First-principles data

formula & space group & functional & remark & mean distance from the Zr site to its first shell of neighbours [Å] \\
\hline
W$_6$Zr$_7$O$_{30}$ & P3 & r²SCAN & doubtful: the result may have an error that comes from the set-up or the analysis & 2.071 \\